The O atom (of those within 4 Å) whose 1s level changes most at an O vacancy (charge 0) in a-InZnO (In:Zn = 1:1) was studied in HSE06 on r²SCAN geometries (remark: such values missed their lab check; a learned potential made the glass; some sites may ionize in a larger cell; some sites aren't minima in HSE06; some sites include a lasting rearrangement of the glass), where its average absolute ¹⁷O quadrupole coupling constant C_Q for 25 sites equals 2.63 MHz, its ¹⁷O C_Q magnitude (min of 25 sites) equals 1.26 MHz, its maximum absolute nuclear quadrupole coupling constant C_Q of oxygen-17 among 25 sites equals 5.47 MHz, its 1σ scatter of absolute ¹⁷O C_Q values over 25 sites equals 0.88 MHz, its mean magnitude of the ¹⁷O quadrupolar coupling constant C_Q over the 10 sites coordinated by 2 In and 2 Zn equals 2.73 MHz and its mean magnitude of the ¹⁷O quadrupolar coupling constant C_Q over the 3 sites coordinated by 3 In and 1 Zn equals 1.84 MHz.

Within HSE06 on r²SCAN geometries, a hydroxyl's O at interstitial H (charge -1; with two electrons trapped on metals) in amorphous In-Zn oxide (In:Zn = 1:3) (remark: such values missed their lab check; a learned potential made the glass; most sites may ionize in a larger cell; most sites include a lasting rearrangement of the glass; most sites are probably less stable than at charge +1) is found to have a ¹⁷O NQCC magnitude abs(C_Q), averaged over the 7 sites where it is bonded to 3 Zn of 5.16 MHz.

Within LAK on r²SCAN geometries, the O atom (of those within 4 Å) whose 1s level changes most at an O vacancy holding two H (charge 0) in a-GaZnO (Ga:Zn = 1:2) (remark: such values missed their lab check; a learned potential made the glass; some sites include a lasting rearrangement of the glass) is found to have an average absolute ¹⁷O quadrupole coupling constant C_Q for 7 sites of 3.08 MHz, a ¹⁷O C_Q magnitude (min of 7 sites) of 1.86 MHz, a maximum absolute nuclear quadrupole coupling constant C_Q of oxygen-17 among 7 sites of 4.38 MHz and a 1σ scatter of absolute ¹⁷O C_Q values over 7 sites of 0.91 MHz.

The O atom (of those within 4 Å) whose 1s level changes most at an O vacancy (charge 0) in a-InGaO (In:Ga = 1:2) was studied in LAK on r²SCAN geometries (remark: such values missed their lab check; a learned potential made the glass; some sites may ionize in a larger cell; some sites include a lasting rearrangement of the glass), where its average absolute ¹⁷O quadrupole coupling constant C_Q for 33 sites equals 4.36 MHz, its ¹⁷O C_Q magnitude (min of 33 sites) equals 1.60 MHz, its maximum absolute nuclear quadrupole coupling constant C_Q of oxygen-17 among 33 sites equals 6.86 MHz, its 1σ scatter of absolute ¹⁷O C_Q values over 33 sites equals 1.23 MHz, its ¹⁷O NQCC magnitude abs(C_Q), averaged over the 4 sites where it is bonded to 3 Ga equals 5.13 MHz and its mean magnitude of the ¹⁷O quadrupolar coupling constant C_Q over the 9 sites coordinated by 2 In and 1 Ga equals 4.22 MHz.

The O atom (of those within 4 Å) whose 1s level changes most at an O vacancy (charge 0) in amorphous In-Ga-Zn-O (In:Ga:Zn = 5:1:3) was studied in HSE06 on r²SCAN geometries (remark: such values missed their lab check; a learned potential made the glass; some sites may ionize in a larger cell; some sites aren't minima in HSE06), where its average absolute ¹⁷O quadrupole coupling constant C_Q for 21 sites equals 4.32 MHz, its ¹⁷O C_Q magnitude (min of 21 sites) equals 1.91 MHz, its maximum absolute nuclear quadrupole coupling constant C_Q of oxygen-17 among 21 sites equals 6.55 MHz, its 1σ scatter of absolute ¹⁷O C_Q values over 21 sites equals 1.26 MHz, its mean magnitude of the ¹⁷O quadrupolar coupling constant C_Q over the 6 sites coordinated by 2 In and 1 Ga equals 5.10 MHz and its mean magnitude of the ¹⁷O quadrupolar coupling constant C_Q over the 5 sites coordinated by 3 In and 1 Zn equals 3.71 MHz.

The O atom (of those within 4 Å) whose 1s level changes most at an O vacancy holding one H (charge +1) in amorphous In-Ga-Zn-O (In:Ga:Zn = 2:1:3) was studied in DFT-r2SCAN (remark: such values missed their lab check; a learned potential made the glass; some sites include a lasting rearrangement of the glass), where its average absolute ¹⁷O quadrupole coupling constant C_Q for 21 sites equals 2.79 MHz, its ¹⁷O C_Q magnitude (min of 21 sites) equals 0.88 MHz, its maximum absolute nuclear quadrupole coupling constant C_Q of oxygen-17 among 21 sites equals 5.61 MHz and its 1σ scatter of absolute ¹⁷O C_Q values over 21 sites equals 1.34 MHz.